Cl8 Tl2 Zn3 (C2/m, no. 12) was studied in r2SCAN+rVV10, where its average net Bader charge per Tl atom equals 0.79 e, its average net Bader charge per Zn atom equals 1.19 e and its average net Bader charge per Cl atom equals -0.64 e.
Br2 Eu1 F2 Sr1 (P4mm, no. 99) was studied in r2SCAN+rVV10, where its average net Bader charge per Sr atom equals 1.66 e, its average net Bader charge per Eu atom equals 1.62 e, its average net Bader charge per Br atom equals -0.78 e and its average net Bader charge per F atom equals -0.86 e.